Computed values

Nd2Fe2Si2C (C2/m) by r²SCAN -> centroid of the occupied C 2p PDOS (EF = 0) -3.51 eV
EuMg5Sb4 (P-3m1, no. 164) by r2SCAN+rVV10 -> centroid of the occupied Sb 5p PDOS (EF = 0) -2.88 eV
As2GdNi4 (P4_2/mnm, no. 136) by r²SCAN -> centroid of the occupied As 4s PDOS (EF = 0) -12.37 eV, number of 4p electrons per arsenic atom in filled states 3.8, centroid of the occupied As 4p PDOS (EF = 0) -4.66 eV
Mn3Te6Tl2 (C2/m, no. 12) by r2SCAN+rVV10 -> centroid of the occupied Te 5s PDOS (EF = 0) -11.26 eV, number of 5p electrons per tellurium atom in filled states 4.5, centroid of the occupied Te 5p PDOS (EF = 0) -2.76 eV
As4SY5 (Immm, no. 71) by r²SCAN -> centroid of the occupied S 3p PDOS (EF = 0) -4.96 eV
C3Ga3Hf2Zr4 (C2/c, no. 15) by r²SCAN -> centroid of the occupied Ga 4p PDOS (EF = 0) -1.92 eV, number of 2p electrons per carbon atom in filled states 3.3, centroid of the occupied C 2p PDOS (EF = 0) -3.20 eV
InSTe (Cmcm, no. 63) by r2SCAN+rVV10 -> centroid of the occupied Te 5p PDOS (EF = 0) -3.24 eV, number of 3p electrons per sulfur atom in filled states 4.6, centroid of the occupied S 3p PDOS (EF = 0) -3.48 eV
As4P3SY8 (R-3m, no. 166) by r²SCAN -> centroid of the occupied P 3p PDOS (EF = 0) -2.88 eV, number of 3p electrons per sulfur atom in filled states 4.7, centroid of the occupied S 3p PDOS (EF = 0) -4.79 eV